| Crystal | Symmetry | Case | Method | Remark | Result |
|---|---|---|---|---|---|
| hexagonal TlHgAc | P6$_3$/mmc, #194 | - | r²SCAN+rVV10 | - | volume per atom 30.2 A^3/atom |
| hexagonal GaLiGe | P6$_3$mc, #186 | - | r²SCAN, intrinsic part, bands filled at 300 K | - | collinear spin Hall conductivity from r2SCAN with spins parallel to the spin current 6 ħ/e S/cm; r2SCAN SHC 10 ħ/e S/cm |
| cubic MgLi$_2$Si | P-43m, #215 | element: Li | r²SCAN, harmonic | - | one-dimensional root-mean-square displacement of lithium at 298 K from r2SCAN 0.153 Å |
| orthorhombic Mg$_3$Te$_2$Se | Cmc2$_1$, #36 | - | DFT-HSE06 | - | calculated electronic band gap 3.37 eV |
| LaMnSbO6 | P312 | - | DFT-r2SCAN | - | net spin moment 0.00 Bohr magnetons per atom |
| hexagonal GaMgLa | P-62m, #189 | (0001) surface plane | DFT-PBEsol | - | surface energy 1.16 J/m² |
| chalcopyrite AlLiTe$_2$ | - | - | G0W0 with spin-orbit coupling | - | calculated electronic band gap 3.52 eV |
| Cr2O(PO4) | C2/c | - | r²SCAN+U | - | volume per atom 11.2 A^3/atom |
| rhombohedral YLaO$_2$ | R-3m, #166 | - | DFT-r2SCAN | - | net spin moment 0.00 Bohr magnetons per atom |
| orthorhombic CdMg$_2$SeS$_2$ | Cmc2$_1$, #36 | - | DD-RSH-CAM with spin-orbit coupling | - | calculated electronic band gap 4.20 eV |
| monoclinic Bi$_3$AsTe$_2$ | C2/c, #15 | - | r²SCAN+rVV10, for the best-conducting or the mean polarisation | above a zero of ε1 at 6.57 eV that is too damped to count | energy of the lowest-lying plasmon mode for the most conducting or the mean polarization 15.28 eV |
| tetragonal IrHfCa | P4/nmm, #129 | - | DFT-r2SCAN | - | net spin moment 0.00 Bohr magnetons per atom |